With r2SCAN meta-GGA, we obtain for YMgO (Cmce) a D_calc of 3.41 g/cm³, an E_hull (compound itself excluded from the hull) of 66 meV/atom, an atomisation energy per atom of 5.02 eV atom⁻¹ and a DOS at EF of 0.17 per eV per atom.